Calculated properties

At the r2SCAN+rVV10 level, the etch step *Ti + *OH + HCl(g) → *Ti-Cl + H2O(g) (HCl turning OH into H2O; once the site has reacted with 1 HCl) on bare anatase TiO$_{2}$(001) (1.28 nm^2 surface supercell) (remark: not checked against measurements; other bonds change too; the surface is metastable, as it has a lower form) shows a reaction energy with products still adsorbed, relative to the separated reactants of -2.14 eV.

According to r2SCAN, the C_i-O_i defect pair in Mo in Im-3m, no. 229 (supercell of 108 sites, pair distance 2.90 Å, 1 shared host neighbour, C with 6 and O with 5 neighbouring Mo) (remark: not checked against measurements; the interaction reaches far, so further shells and periodic images may matter) has a pair binding energy (positive when binding is favorable) of 0.466 eV.

According to PBEsol on HSE06 geometries, the (Y$_{Hf}$–F$_{O}$) defect complex in ordered Hf$_{0.5}$Zr$_{0.5}$O$_{2}$ in Pc, no. 7 (polar orthorhombic phase, Hf and Zr in alternate (001) planes, charge -1, spin 1/2, on the O site with 1 Hf and 2 Zr at a mean 2.11 Å, about C1 symmetry, nucleus: Zr with 6 O at 2.11 to 2.39 Å and 1 F at 2.18 Å, with the most spin) (remark: this charge is never the stable one) has a net spin within the atom's Voronoi cell of 0.340 electrons.

At the G0W0@ωB97X-D3(BJ)//ωB97X-D3(BJ) level, gaseous RuF2(NH2) (name: amidodifluororuthenium) (remark: not checked against measurements; a ground state's spin is unsure) shows an E$_{B}$ of occupied level 7 (numbered from the HOMO, degenerate levels grouped) of 13.8 eV, an E$_{B}$ of occupied level 8 (numbered from the HOMO, degenerate levels grouped) of 14.2 eV, an E$_{B}$ of occupied level 9 (numbered from the HOMO, degenerate levels grouped) of 14.6 eV, an E$_{B}$ of occupied level 10 (numbered from the HOMO, degenerate levels grouped) of 15.3 eV, an E$_{B}$ of occupied level 11 (numbered from the HOMO, degenerate levels grouped) of 15.5 eV and an E$_{B}$ of occupied level 12 (numbered from the HOMO, degenerate levels grouped) of 16.0 eV.

At the LAK ΔSCF on r2SCAN geometries level, a Ga atom (neighbours O at 1.83, 1.90 and 1.95 Å; H at 1.54 Å; nearest metal Ga at 2.71 Å; 1.54 Å from the defect) at interstitial H (charge -1; as H on metal; nearest metals Ga at 1.5 Å, Ga at 2.7 Å, Ga at 2.8 Å, Ga at 3.2 Å and Zn at 3.3 Å) in amorphous InGaZnO$_{4}$ with a low mass density of 5.53 g cm⁻³ (remark: not checked against measurements; a learned potential made the glass; usually not the lowest form at this charge; includes a lasting rearrangement of the glass; without the cell's charged background, about 0.2 eV higher per unit of positive charge) shows a XPS chemical shift ΔE$_{b}$ of the Ga 2p level relative to its mean in the defect-free film of 0.14 eV.

According to HSE06, the (Va$_{O}$–N$_{O}$) defect complex in theta-Al$_{2}$O$_{3}$ (charge 0, spin 1/2, on the O site with 3 Al at a mean 1.83 Å and the O site with 4 Al at a mean 1.93 Å, about Cs symmetry, nucleus: O with 3 Al at 1.75 to 1.87 Å, 3.41 Å from the atom with the most spin, mean of 2 alike) (remark: this charge is never the stable one) has an isotropic ¹⁷O hyperfine constant A$_{iso}$ of -8.45 MHz, an anisotropic ¹⁷O hyperfine coupling constant b (A∥ = a + 2b) of -1.98 MHz, a nuclear quadrupole coupling constant of ¹⁷O of 3.99 MHz, an EFG asymmetry parameter η of 0.24, a net spin within the atom's Voronoi cell of 0.018 electrons and a l = 0 projected spin population in the atom's PAW sphere of 0.001 electrons.

According to r2SCAN with semicore states, a Ga atom (bonded to 5 O at 1.86 to 2.06 Å) in In-Ga-O in the amorphous phase (In:Ga at. ratio 2:1) (quenched structure 5, no defects) (remark: such values missed their lab check; a learned potential made the glass) has a ⁷¹Ga C_Q of 14.1 MHz.

According to harmonic transition-state theory on rev-vdW-DF2, the reaction HI* → H* + I* on Al/Sc-terminated Al$_{3}$Sc(111) precovered with 6.0 I per nm² (cell cross-section 1.16 nm^2) (remark: this method missed its lab check on clean surfaces' barriers) has a log10(k$_{1}$/s⁻¹), forward step, T = 200 °C of 11.7, a log10(k$_{1}$/s⁻¹), forward step, T = 300 °C of 11.9, a log10(k$_{1}$/s⁻¹), forward step, T = 400 °C of 12.0, a log10 k$_{b}$ (s⁻¹ per site, unit coverages) at 300 °C of 2.3 and a log10 of the reactive uptake coefficient at 300 °C, excluding site blocking by the layer of -0.9.

According to HSE06, interstitial Si in luzonite Ga3AlAs4 in P-43m (an ordered alloy) (remark: a charge may not be stable; a lower state may be missing; the guest may have taken a host atom's site; a further charge may be stable; this method missed its lab check) has a most positive stable charge of 4 e.

At the TASK on r2SCAN+rVV10 geometries level, (111)-oriented polar orthorhombic HfO$_{2}$ (space group Pca2_1) between short-circuited (0001)-oriented ruthenium electrodes (6 cation planes thick, hcp Ru strained to fit the film, abrupt single-domain model, polarization counted from cubic fluorite, with 1/2 O added and 1/2 H added for each outermost cation at its top interface, polarized away from the top interface) (remark: the same calculation in HSE06 missed its lab check) shows an electron Schottky barrier height with polarization pointing away from the interface of 3.13 eV, an electron injection barrier at the electrode to which the polarization points of 2.87 eV, a hole Schottky barrier height with polarization pointing away from the interface of 2.67 eV and a Schottky barrier for holes Φ$_{Bp}$ (P toward the contact) of 2.93 eV.

According to HISS, an Al vacancy near the interface of pseudomorphic Al$_{0.5}$Ga$_{0.5}$N on GaN(0001) (4.1 Å into the Al0.5Ga0.5N from interface 1, the Ga face, (0001), of GaN against Al0.5Ga0.5N, at a site bonded to 4 N, Fermi level at the VBM of GaN, against fcc Al) (remark: one site in one model; a hybrid's energy for a metal is a doubtful reference; not checked against measurements) has a defect formation energy in charge state 0 of 10.03 eV, a defect formation energy in charge state -1 of 11.72 eV, a defect formation energy in charge state -2 of 13.96 eV and a defect formation energy in charge state -3 of 16.54 eV.

At the HSE06 (partly with r2SCAN force constants) + T-matrix and Boltzmann transport level, W$_{C}$ in C in Fd-3m, no. 227 (defect charge -1, spin moment 1 μ$_{B}$, 1×10²⁰ defects per cm³, phonon-electron scattering not included) (remark: the same calculation in r2SCAN missed its lab check on dopants that give free carriers; leaves out scattering by the defect's spin or reorientation; rough, as its electronic state depends on the k-points; the force constants are rough) shows a κ$_{L}$ (300 K, defect mass perturbation only) of 524 W m-1 K-1 and a κ$_{L}$ (300 K, defect IFC perturbation only) of 687 W m-1 K-1.

According to r2SCAN, an O atom (bonded to 2 In and 1 Ga; 3.85 Å from the defect) at an O vacancy (charge +2; the missing O was bonded to 2 In and 2 Ga; nearest metals Ga at 2.0 Å, Ga at 2.1 Å, In at 2.4 Å, In at 2.5 Å and Ga at 3.2 Å) in In-Ga-O in the amorphous phase (In:Ga at. ratio 1:1) (remark: not checked against measurements; a learned potential made the glass; without the cell's charged background, about 0.2 eV higher per unit of positive charge; with the core hole its sign may differ) has an initial-state contribution to the O 1s binding energy shift from the average over O atoms in the defect-free film of -0.01 eV and an O 1s binding energy shift without final-state effects, relative to the same atom in the absence of the defect of 0.21 eV.

According to LAK on r2SCAN geometries, a Zn atom (with a share of the trapped electrons; neighbours O at 1.94, 1.98 and 2.02 Å; nearest metal Zn at 2.42 Å; 2.9 Å from the defect) at an O vacancy holding one H (charge -1; as H on metal; the missing O was bonded to 3 In and 2 Zn; nearest metals In at 1.8 Å, Zn at 2.1 Å, In at 2.3 Å, In at 2.8 Å and Zn at 2.9 Å) in In-Zn-O in the amorphous phase (In:Zn at. ratio 1:2) (remark: such values missed their lab check; a learned potential made the glass; it may ionize in a larger cell; metals trap two of the electrons, and in HSE06 such forms are almost never as stable as charge +1) has a ⁶⁷Zn quadrupole coupling constant (C_Q) of 11.6 MHz and an EFG asymmetry parameter η of 0.30.

According to PBE0-D3(BJ)//ωB97X-D3(BJ), the entrance-channel complex of the gas-phase PtCl2(CO)2 + Si2Cl6 → Pt(SiCl3)Cl(CO)2 + SiCl4 silylation (total electron spin 0) (remark: not checked against measurements) has a relative enthalpy ΔH at 298 K (isolated reactants taken as zero) of -20.2 kJ/mol.

At the r2SCAN+rVV10 level, an antiparallel bilayer of CdI2-type ZnBr2 on PtSe2 with its upper layer shifted 1/6 of the cell's long diagonal from AbC CbA stacking (sites lettered from the bottom, anions in capitals, strained to a common lattice, AbC AcB is at 1/3) (remark: not checked against measurements) shows an energy referenced to the AbC AcB stacking order of 36.88 meV per unit cell, a vdW gap d$_{vdW}$ (atomic plane to atomic plane) of 3.598 Å and a potential step (top vacuum minus bottom vacuum) of 123.3 mV.

According to r2SCAN, Sn migration by the vacancy mechanism in TiN in Fm-3m (on N's site, paired with a vacancy of N) has a Bader charge on Sn at the saddle point of -0.77 e, a local magnetic moment on Sn in the transition state of 0 μ_B, a relaxation volume at the saddle point of 26.9 Å³, a d$_{min}$(Sn-Ti) at the TS of 2.36 Å and a d$_{min}$(Sn-N) at the TS of 2.43 Å.

According to r2SCAN+rVV10 on r2SCAN geometries, an extra La atom in amorphous SiO2 with one OH group to six Si (charge +1, mean over cells) (remark: not checked against measurements; the glass is a bond-switching model; a saddle is unconfirmed; a lower path may be missing) has a barrier for 10 Å migration out of its deepest site of 4.61 eV.

According to DD-PBE0 on HSE06 geometries, Pt on Ge's site in rutile GeO2 in P42/mnm (charge +1, spin 1/2, about D2h symmetry, nucleus: Ge with 6 O at 1.85 to 1.92 Å, 2.94 Å from the atom with the most spin, mean of 2 alike) (remark: the isotropic part lacks core polarization) has a ⁷³Ge Fermi contact hyperfine interaction of 1.97 MHz and a ⁷³Ge dipolar hyperfine constant T (A∥ = a$_{iso}$ + 2T) of -0.04 MHz.

According to ωB97M-V/SMD//B3LYP-D4, the second transition state in the aqueous cleavage of the Si-N bond of Si(NH2)2(OH)-NHSiH3 (a cluster model of silicon nitride) by HF (6 further explicit waters, etchant at 1 mol/L, associative path; at this point: H transfer) has a Wiberg bond index (WBI) for the Si-N bond to the departing group of 0.75, an IAO partial charge of the central Si of 1.76 e and a leaving-nitrogen IAO charge of -1.18 e.

According to r2SCAN + transition-state theory with a kT/h prefactor, a near-interface Si dangling bond backed by three C, Al$_{2}$O$_{3}$ on 4H-SiC(0001) (0.9 Å into the 4H-SiC from interface 1, the Si face, (0001), of 4H-SiC against Al2O3, total charge 0, reaction: Si-H → bare Si + H on a nearby anion) (remark: one path at one site in one model; the same calculation in HSE06 missed its lab check) has a log10 of the ZPE-corrected forward rate constant in s⁻¹ at 125 °C of -16.4 and a log10 of the ZPE-corrected forward rate constant in s⁻¹ at 400 °C of -4.2.

According to r2SCAN+rVV10, the polar Pca2₁ phase of HfO$_{2}$ with 6.25 cat.% Lu and compensating vacancies on 1.56% of O sites ((111) film with ε$_{xx}$ = ε$_{yy}$ = 0% in the film plane, one Hf$_{30}$Lu$_{2}$O$_{63}$ SQS supercell, homogeneous reversal via space group Pbcm, O atoms traversing the cation planes) (remark: this method missed its lab check; real films switch at far lower fields) has an intrinsic coercive field from max. dE/dP along the path, forward switching of 19.6 MV/cm and an intrinsic switching field from the maximum slope of the energy path, backward of 18.4 MV/cm.

According to HSE06, Co$_{2}$PdTa$_{4}$Se$_{12}$ in C2/m, no. 12 (crystal structure from r2SCAN, cell edges b, a, c in order of increasing length) (remark: without dispersion, so weakly bound layers or chains may lie too far apart; its Fermi surface is small, so slight doping could change this greatly; this method found a gap on its coarse mesh, which may be false) has a ⟨v$_{F}$⟩ of 5.82 ×10⁵ m/s.

According to B3LYP-D4/C-PCM with 12 explicit outer waters, aqueous [YBr(H2O)7]²⁺ (square antiprismatic, singlet) (remark: a species may have a lower form) has a mean length of the Y–Br bonds of 3.137 Å, a mean Y–O(aqua) distance of 2.401 Å, a hydrogen-bond number N$_{HB}$ (donor: solute, acceptor: outer waters) of 14 and a hydrogen-bond number N$_{HB}$ (donor: outer waters, acceptor: solute) of 5.

According to ωB97M-V//r2SCAN+rVV10, the reaction O-H* + O-SiHMe2* → (O)2SiMe2* + H2 (later ligand exchange; following O-H* + SiH2Me2 → O-SiHMe2* + H2; the grafted Si is bonded to one O of the surface) on non-crystalline SiO$_{2}$ with 4.1 surface OH per nm² (periodic surface cell, 1.45 nm²) (remark: not checked against measurements; one patch of a glass that a learned potential made) has a reaction energy to the separated products of -0.60 eV, a reaction energy, final state = products on the surface before desorption of -0.67 eV and an energy cost of desorbing the gaseous product from the surface of 0.06 eV.

At the LC-ωPBE-D3(BJ)/SMD//B3LYP-D4 level, the aqueous etch step in which H2O cleaves the Ge-Ge bond of GeH$_{2}$(OH)-GeH$_{3}$ (cluster model of Ge) with assistance from H$_{3}$PO$_{4}$ (reactants plus 3 explicit H2O, etchant conc. 1 M, direct non-adduct route) (remark: this method missed its lab check; the change with temperature is unreliable; ωB97M-V's barriers for Ge and SiGe are far above those from measured etch rates) shows a log10 of the pseudo-first-order Eyring rate constant per bond in s⁻¹ at 80 °C and 1 mol/L etchant of -13.4 and a log10 of the pseudo-first-order Eyring rate constant per bond in s⁻¹ at 160 °C and 1 mol/L etchant of -10.4.

At the r2SCAN level, Co on La's site in hexagonal La2O3 in P-3m1 (net spin 3 μB at charge -1 and 2 μB at charge -2, in a metastable form at charge -2) (remark: it has rearranged away from the named sites; one vibration describes it poorly; the host also self-traps holes; such values missed their lab check) shows an emission linewidth at 0 K for hole capture by the -2 charge state of 0.38 eV.

According to rev-vdW-DF2, an antiparallel bilayer of CdCl2 on GaSe midway between AbbA BaC and AbbA CbA stacking (stacking listed bottom to top, anions in uppercase, layers strained to a common in-plane lattice constant) (remark: not checked against measurements; sensitive to the choice of valence shells) has an E$_{rel}$ (reference stacking: AbbA BaC) of 12.10 meV per unit cell and a vdW gap d$_{vdW}$ (atomic plane to atomic plane) of 3.231 Å.

According to r2SCAN, the (N$_{B}$–C$_{B}$) defect complex in h-BN (at the measured lattice, charge 0, C1 symmetry, atom: the defect's N, with 2 N as neighbours) has a largest eigenvalue of the on-site force-constant matrix (all other atoms held fixed) of 31.8 eV/Å², an on-site force constant along the intermediate principal axis (all other atoms fixed) of 30.2 eV/Å² and a minimum principal value of the onsite force-constant tensor Φ$_{ii}$ (all other atoms clamped) of 10.4 eV/Å².

At the r2SCAN level, InSb (F-43m) with Be on 3.12% of the In sites (4.5×10²⁰ cm⁻³) (periodic array of neutral dopants, at the undoped r2SCAN+rVV10 lattice, no spin-orbit coupling) (remark: the same calculation in HSE06 missed its lab check) shows a doping-induced increase in optical bandgap of 0.429 eV, an optical effective mass of holes m*$_{opt}$ of 0.384 m₀ and a Drude plasma frequency of 1.27 eV.

At the r2SCAN on r2SCAN+rVV10 geometries level, a surface Ru atom (bonded to H and 9 Ru, and to 2 C of the adsorbate; 0.1 Å above the adsorbate-free surface's top heavy atom) beside intact adsorbed Ru(acac)3 on adsorbate-free Ru(0001) (adsorption density 0.63 nm⁻²) (remark: partly dissociated, with a bond stretched by over 18%) shows a Q$_{Bader}$ of Ru (ground state) of 0.01 e and a Bader charge on Ru in the core-hole state, including the charge of the hole of -0.26 e.

At the HSE06 on r2SCAN+rVV10 geometries level, the antipolar Pbca phase of HfO$_{2}$ with Er substituted on 6.25% of the cation sites and 1.56% of the O sites vacant for charge compensation (lattice-matched to the polar phase's (001) plane under +2% biaxial strain, own minimum-energy orientation, cation disorder from a single Hf$_{30}$Er$_{2}$O$_{63}$ SQS) (remark: not checked against measurements; 4f levels left out) shows a highest occupied state relative to that of the polar Pca2_1 film (anion alignment) of -0.07 eV and a CBO with respect to the polar Pca21 film, aligned at the anions of 0.43 eV.